Simulation summary

Formula & Symmetry & Case & Functional & Remark & Result \\
\hline
ordered Ga₀.₅Al₀.₅Sb & P-4m2 & Bi replacing Al, alloy with an ordered atomic arrangement & r2SCAN+rVV10 with HSE06 band edges & - & no-phonon line energy for hole trapping by the defect in charge state 0 0.62 eV; structural relaxation energy after a defect of charge 0 captures a hole 0.07 eV; free-to-bound emission linewidth at 300 K (hole capture in charge state 0) 0.14 eV \\
Al7BN8 & Cm & Pt on Al's site, an ordered alloy, on the 4b site with 4 N neighbours at a mean 1.90 Å & DD-RSH-CAM & - & no-phonon line energy for hole trapping by the defect in charge state -1 3.09 eV; structural relaxation energy after a defect of charge -1 captures a hole 1.14 eV; avg. phonon energy (h⁺ capture at q = -1) 51 meV; HR factor S, lower limit (h⁺ capture, charge state -1) 22.2; classical barrier for nonradiative hole capture in charge state -1 0.84 eV; vertical emission energy for radiative hole capture by the -1 state 1.95 eV \\
ordered Ga₀.₂₅Al₀.₇₅P & No. 215 & Pb_Al defect, an ordered alloy & HSE06 & a lower state may be missing; this method missed its lab check on levels & no-phonon line energy for hole trapping by the defect in charge state 0 1.88 eV; structural relaxation energy after a defect of charge 0 captures a hole 0.26 eV; avg. phonon energy (h⁺ capture at q = 0) 40 meV; HR factor S, lower limit (h⁺ capture, charge state 0) 6.5; classical barrier for nonradiative hole capture in charge state 0 2.50 eV; vertical emission energy for radiative hole capture by the 0 state 1.62 eV \\
C-type scandium oxide & - & Tiᵢ defect & HSE06 & a lower state may be missing; this method missed its lab check on levels & no-phonon line energy for hole trapping by the defect in charge state +2 3.13 eV; structural relaxation energy after a defect of charge +2 captures a hole 1.09 eV; vertical emission energy for radiative hole capture by the +2 state 2.04 eV; free-to-bound emission linewidth at 300 K (hole capture in charge state +2) 0.69 eV \\
ZrSiO4 & I41/amd & Cd on Zr's site & r2SCAN with HSE06 band edges + a polaron self-interaction correction & a charge may not be stable & zero-phonon line energy E_ZPL for capture of an electron by the defect with charge -1 5.02 eV; relaxation energy for electron capture in charge state -1 1.06 eV; mean phonon energy ħω for electron capture at q = -1 74 meV; S (Huang–Rhys, lower bound) for e⁻ capture at q = -1 14.4; classical barrier for nonradiative electron capture in the -1 charge state 3.69 eV; full width at half maximum of the emission band at 300 K for electron capture at charge -1 0.70 eV \\
ordered Hf₀.₅Zr₀.₅O₂ & No. 65 & Agᵢ defect & HSE06 & a lower state may be missing; the carriers may be the host's own; this method missed its lab check on levels & zero-phonon line energy E_ZPL for capture of an electron by the defect with charge +2 3.85 eV; relaxation energy for electron capture in charge state +2 1.24 eV; mean phonon energy ħω for electron capture at q = +2 63 meV; classical barrier for nonradiative electron capture in the +2 charge state 1.38 eV; emission maximum assuming radiative electron capture by a center of charge +2 2.61 eV; full width at half maximum of the emission band at 300 K for electron capture at charge +2 0.72 eV \\
ordered AlSb₀.₅As₀.₅ & No. 115 & Hf_Al defect, an ordered alloy & r2SCAN+rVV10 with HSE06 band edges + a polaron self-interaction correction & this method missed its lab check on levels & no-phonon line energy for hole trapping by the defect in charge state 0 1.13 eV; structural relaxation energy after a defect of charge 0 captures a hole 0.14 eV; avg. phonon energy (h⁺ capture at q = 0) 27 meV; HR factor S, lower limit (h⁺ capture, charge state 0) 5.1; classical barrier for nonradiative hole capture in charge state 0 1.79 eV; free-to-bound emission linewidth at 300 K (hole capture in charge state 0) 0.21 eV \\
InAl3P4 & P-43m & Zr on In's site, an ordered alloy & DD-RSH-CAM & this method missed its lab check on levels & no-phonon line energy for hole trapping by the defect in charge state 0 1.80 eV; structural relaxation energy after a defect of charge 0 captures a hole 0.14 eV; avg. phonon energy (h⁺ capture at q = 0) 45 meV; HR factor S, lower limit (h⁺ capture, charge state 0) 3.2; classical barrier for nonradiative hole capture in charge state 0 4.81 eV; vertical emission energy for radiative hole capture by the 0 state 1.66 eV \\
MgZnSe2 & P-4m2 & Sc on Zn's site, an ordered alloy & r2SCAN+rVV10 with HSE06 band edges + a polaron self-interaction correction & this method missed its lab check on levels & no-phonon line energy for hole trapping by the defect in charge state 0 2.40 eV; structural relaxation energy after a defect of charge 0 captures a hole 0.35 eV; avg. phonon energy (h⁺ capture at q = 0) 28 meV; HR factor S, lower limit (h⁺ capture, charge state 0) 12.5; classical barrier for nonradiative hole capture in charge state 0 2.95 eV; free-to-bound emission linewidth at 300 K (hole capture in charge state 0) 0.33 eV \\
ordered Mg₀.₂₅Zn₀.₇₅Se & No. 215 & Sn_Zn defect, an ordered alloy & HSE06 & - & zero-phonon line energy E_ZPL for capture of an electron by the defect with charge +2 1.36 eV; relaxation energy for electron capture in charge state +2 0.56 eV; mean phonon energy ħω for electron capture at q = +2 25 meV; S (Huang–Rhys, lower bound) for e⁻ capture at q = +2 22.3; classical barrier for nonradiative electron capture in the +2 charge state 0.28 eV; emission maximum assuming radiative electron capture by a center of charge +2 0.80 eV \\
BiSbTe₃ & No. 10 & Siᵢ defect, an ordered alloy & r2SCAN+rVV10 with HSE06 band edges & an unsure finite-size correction; a lower state may be missing; this method missed its lab check on levels & zero-phonon line energy E_ZPL for capture of an electron by the defect with charge +3 0.34 eV \\
zinc-blende ZnS & No. 216 & vanadium on the zinc site & HSE06 & this method missed its lab check on levels & no-phonon line energy for hole trapping by the defect in charge state 0 1.79 eV; structural relaxation energy after a defect of charge 0 captures a hole 0.47 eV; avg. phonon energy (h⁺ capture at q = 0) 35 meV; HR factor S, lower limit (h⁺ capture, charge state 0) 13.7; classical barrier for nonradiative hole capture in charge state 0 0.91 eV; vertical emission energy for radiative hole capture by the 0 state 1.31 eV \\
Pb₂ZrTiO₆ (PZT 50/50) & No. 160 & Ag_Zr defect & r2SCAN with HSE06 band edges & - & zero-phonon line energy E_ZPL for capture of an electron by the defect with charge -2 2.64 eV; relaxation energy for electron capture in charge state -2 0.96 eV; mean phonon energy ħω for electron capture at q = -2 60 meV; classical barrier for nonradiative electron capture in the -2 charge state 0.73 eV; full width at half maximum of the emission band at 300 K for electron capture at charge -2 0.62 eV \\
ordered Ga₀.₈₇₅Al₀.₁₂₅As & No. 216 & C_Al defect, an ordered alloy & DD-RSH-CAM & this method missed its lab check on levels & no-phonon line energy for hole trapping by the defect in charge state 0 1.14 eV; structural relaxation energy after a defect of charge 0 captures a hole 0.12 eV; avg. phonon energy (h⁺ capture at q = 0) 29 meV; HR factor S, lower limit (h⁺ capture, charge state 0) 4.2; classical barrier for nonradiative hole capture in charge state 0 2.18 eV; vertical emission energy for radiative hole capture by the 0 state 1.02 eV \\
Mg3CdTe4 & P-43m & interstitial Co, an ordered alloy & DD-RSH-CAM & a lower state may be missing; this method missed its lab check on levels & no-phonon line energy for hole trapping by the defect in charge state +1 2.00 eV; structural relaxation energy after a defect of charge +1 captures a hole 0.32 eV; avg. phonon energy (h⁺ capture at q = +1) 25 meV; HR factor S, lower limit (h⁺ capture, charge state +1) 12.9; classical barrier for nonradiative hole capture in charge state +1 2.18 eV; vertical emission energy for radiative hole capture by the +1 state 1.68 eV \\
cubic La2O3 & Ia-3 & interstitial Cl & DD-RSH-CAM & a lower state may be missing; the guest may have taken a host atom's site; this method missed its lab check on levels & zero-phonon line energy E_ZPL for capture of an electron by the defect with charge 0 3.89 eV; relaxation energy for electron capture in charge state 0 1.57 eV; mean phonon energy ħω for electron capture at q = 0 39 meV; S (Huang–Rhys, lower bound) for e⁻ capture at q = 0 40.8; classical barrier for nonradiative electron capture in the 0 charge state 0.85 eV; emission maximum assuming radiative electron capture by a center of charge 0 2.31 eV \\